Simulation summary

Q: What does DFT-PBEsol give for the (010) surface of Al4TaTi (Amm2, #38) (5.9-Å-thick slab)?
A: The work function φ is 4.36 eV.

Task: estimate the DFT-PBEsol result for the (111) surface of yttrium hexaboride (YB6) (Pm-3m, #221) (11.7-Å-thick slab).
Answer: work function φ 4.50 eV
When YB6 (Pm-3m) is measured, the work function is 2.22 eV (extrapolated to 0 K; increases linearly with temperature, thermionic emission).